First-principles data

Task: estimate the r²SCAN+rVV10//rev-vdW-DF2 result for the reaction Al(dmap)I* → AlI* + dmap* on Al/Ni-terminated NiAl(110) (dmap: 1-dimethylamino-2-propoxide) (remark: this method puts whole depositions too far uphill).
Answer: reaction energy at infinite separation of the adsorbed species 1.03 eV

Q: What does optB88-vdW//r²SCAN+rVV10 give for the reaction [C2H3O2]* + AlMe3 → Me* + [C2H3O2]AlMe2* (AlMe3 = trimethylaluminium) at a full inhibitor layer of acetic acid (bound by AcOH + OH* → C2H3O2* + H2O; 5.4 per nm²), less one molecule per cell, on a-Al2O3 with an OH site density of 7.2 sites/nm² (1.11 nm² surface unit cell) (remark: not checked against measurements; a chelated product may be lower; one patch of a glass that a learned potential made; other bonds change too; the reference layer relaxed to a lower form; the slab has a lower form)?
A: The reaction energy to the adsorbed products, relative to the separated reactants is -0.54 eV.